1. rhombohedral ScHI<sub>2</sub> (R3m), +3% shear strain between [1-100] and [0001]: M11-L hole eff. mass (directional harmonic avg.) 1.155 mₑ